1. rhombohedral perovskite AlLaO3, defect pair of a substitutional Ca impurity at the La site and a missing O atom: HSE06 (remark: a level of Ca_La–v_O may be missing; shallow levels aren't counted) maximum stable defect charge q 2 e, q_min (most negative stable charge) -1 e